Computed values

Formula & Symmetry & Case & Method & Remark & Result \\
\hline
Ge2SiCAs4O2 & P1 & 1 + 1 superlattice & PBE+D3(BJ) & - & calculated band gap 0.61 eV \\
ordered Al0.5Ga0.5P & P-4m2 & 1:1 superlattice & MACE-MPA-0+D3(BJ) (machine-learned potential) & - & volume per atom 20.2 Å³ per atom \\
NbSSe & P-6m2 & - & LDA & doubtful & average DOS within approximately ±0.4 eV of the Fermi level 0.692 states/eV per atom \\
HfZrCN & P-6m2 & 2 + 2 superlattice & MACE-MPA-0 (machine-learned potential) & - & C44 103.1 GPa; polycrystalline Poisson's ratio ν (Hill average) 0.262; aggregate compressional wave velocity VP 6.510 km s⁻¹; vt (polycrystal) 3.699 km s⁻¹; θD from elastic constants 527.1 K \\
ordered Be4CuMg0.5Cd0.5 & P-4m2 & 1:1 superlattice & LDA & doubtful & average DOS within approximately ±0.4 eV of the Fermi level 0.174 states/eV per atom \\
GeLaSn & I-4m2 & - & PBE & - & volume per atom 27.8 Å³ per atom \\
B1 HfN & - & - & LDA & - & average DOS within approximately ±0.4 eV of the Fermi level 0.289 states/eV per atom \\
Ge4NbSi4VW2 & Pmma & 2:2 superlattice & PET-OMat-S (machine-learned potential) & - & Voigt–Reuss–Hill shear modulus 126.4 GPa; Young's modulus (Voigt–Reuss–Hill average) 303.7 GPa; polycrystalline Poisson's ratio ν (Hill average) 0.201; aggregate compressional wave velocity VP 6.256 km s⁻¹; vt (polycrystal) 3.826 km s⁻¹; θD from elastic constants 514.0 K \\
ordered InSe0.5S0.5 & - & ultrathin sheet, 180°-twisted bilayer, Se-on-S stacking & r²SCAN+rVV10 & doubtful & CBM depth below vacuum 4.68 eV \\
ordered In0.5Ga0.5S & - & ultrathin sheet, two monolayers in the same orientation, sulfur above gallium & HSE06+D3(BJ) & - & calculated Eg (direct) 2.319 eV \\
Al2As3GaIn3Sb3 & Pmm2 & 1:1 superlattice & PBEsol & - & formation enthalpy -0.15 eV per atom \\
WSiGe & Cmmm & 1 + 1 superlattice & LDA & - & K0 219 GPa \\